GGA-PBEsol gives Ti2Ga (P63/mmc) a N(E) within ~0.2 eV of E_F of 1.155 states/eV per atom. MACE-MPA-0 (machine-learned potential) gives A15 vanadium-gallium (Pm-3n) an average volume per atom of 13.7 Å³/atom.